{"formula": "Pb2CdSSe2", "sg": "I4mm, no. 107", "case": "(100) facet, 8.4 Å thick layer", "xc": "DFT-HSE06", "theoretical E_gap [eV]": 1.71}
{"formula": "BaAgAsTe3", "sg": "P21/m, no. 11", "case": "(110) facet, 11.6 Å thick layer", "xc": "TM", "remark": "doubtful: it includes the strain energy of another functional's geometry", "surface energy [J/m^2]": 0.39}